Calculated properties

gas-phase oxidative addition of HI to Ir(acac) to give IrH(acac)I, acac: acetylacetonate; CCSD(T)//ωB97X-D3(BJ) (remark: the same calculation in ωB97M-V missed its lab check on transition metals' reaction enthalpies); heat of reaction ΔH at 298 K -284.5 kJ mol⁻¹
amorphous In-Ga oxide (In:Ga = 3:1), Ga atom (bonded to 6 O; to 5 O without the defect; 2.59 Å from the defect) at an O vacancy holding two H (charge +2; as one H on metal and a hydroxyl; the missing O was bonded to 3 In; nearest metals In at 1.8 Å, In at 2.2 Å, In at 2.3 Å, In at 3.7 Å and In at 3.7 Å); r2SCAN meta-GGA (remark: such values missed their lab check; a learned potential made the glass); ⁷¹Ga NMR quadrupolar coupling parameter C_Q 17.2 MHz; quadrupole asymmetry parameter η 0.12
elementary step NH2N* + * → NHN* + H* on Ru(10-11); harmonic transition-state theory on rev-vdW-DF2 (remark: this method missed its lab check on barriers); log10(kf/s⁻¹) at 200 °C 5.6; log10(kf/s⁻¹) at 300 °C 6.6; log10(kf/s⁻¹) at 400 °C 7.4; log10 of the backward rate constant in site⁻¹ s⁻¹ at 300 °C and unit coverages 0.4
gas-phase reaction Zn(acac)2(thf) → Zn(acac)2 + THF, acac: acetylacetonato, thf: tetrahydrofuran; PBE0-D3(BJ); interatomic distance from zinc to the oxygen atom of the leaving ligand in the reactant 2.353 Å; Wiberg-Mayer bond order to the leaving group (total) 0.08; compliance-based force constant of the bond that breaks 14 N/m; atoms-in-molecules (AIM) charge on the leaving ligand in the reactant 0.03 e; bond snapping energy (electronic, unrelaxed fragments) 53 kJ mol⁻¹
SnNiLu (Pnma), structure optimized with r2SCAN, axes chosen so that c > a > b; LAK + Boltzmann transport with a constant mean free path (remark: not checked against measurements); orbital MR (B ⊥ I, Bλ = 100 T nm, three-axis average) 2.3 %; orbital MR (B ⊥ I, Bλ = 1000 T nm, three-axis average) 44 %; longitudinal orbital MR ratio [ρ(B) − ρ(0)]/ρ(0) at Bℓ = 100 T nm, three-axis mean 1.4 %; longitudinal orbital MR ratio [ρ(B) − ρ(0)]/ρ(0) at Bℓ = 1000 T nm, three-axis mean 25 %
wurtzite AlN doped with 16.7% Y on the cation sites, (0001) film under +3% biaxial strain, one quasirandom Al40Y8N48 supercell, lowest of the unconstrained polarization-reversal paths found, 48 f.u. reversed; HSE06 on r2SCAN+rVV10 geometries (remark: not checked against measurements); polarisation switching barrier 51.5 meV per formula unit
Al2O3 (R-3c), corundum structure, (0001)[-1100] shear, all other stress components relaxed; RPBE (remark: not checked against measurements; in r2SCAN an instability sets in before the peak); critical engineering shear strain at the stress peak 21 %
Li/Zr co-substituted wurtzite GaN with cation-site fractions of 12.5% Li and 25% Zr, stress-free, Ga30Zr12Li6N48 SQS supercell, one configuration; r2SCAN meta-GGA (remark: not checked against measurements); ε11^S (static, ⊥ c) 11.46; εzz (static, z ∥ c) at constant strain 18.25
a-InGaO (In:Ga = 1:2), In atom (bonded to 5 O; 2.87 Å from the defect) at interstitial H (charge +1; as a hydroxyl; nearest metals Ga at 2.5 Å, In at 2.6 Å, In at 2.6 Å, In at 2.9 Å and In at 2.9 Å); r2SCAN meta-GGA (remark: not checked against measurements; a learned potential made the glass; includes a lasting rearrangement of the glass; without the cell's charged background, about 0.2 eV higher per unit of positive charge; with the core hole its sign may differ); initial-state contribution to the In 1s binding energy shift from the average over In atoms in the defect-free film 0.09 eV; initial-state In 1s core-level binding energy shift relative to the same atom in the defect-free structure 0.24 eV
CH3* on Si-terminated tetragonal WSi2(112), surface cell area 1.24 nm²; RPBE//rev-vdW-DF2 (remark: not checked against measurements; the surface itself rearranges; at best metastable in rev-vdW-DF2; a forced packing, past saturation); mean adsorption energy per adsorbate at 12.9 per nm² (negative values mean binding) -0.76 eV; mean adsorption energy per adsorbate at 13.7 per nm² (negative values mean binding) -0.54 eV
gaseous HgBr2, from the crystal with space group Cmc21, 2 formula units per primitive cell; rev-vdW-DF2; dipole moment 0.00 D; lowest harmonic wavenumber 64 cm^-1; average Hg–Br bond length 2.420 Å
W(110) with adsorbed SiH4 and no other surface species or termination layer, adsorbed as the whole molecule, 0.88 per square nanometre; r2SCAN+rVV10 (remark: this method missed its lab check; partly dissociated, with a bond stretched by over 18%; at best metastable, as a reacted form is lower in r2SCAN+rVV10); Ead (negative values indicate attraction to the surface) -3.14 eV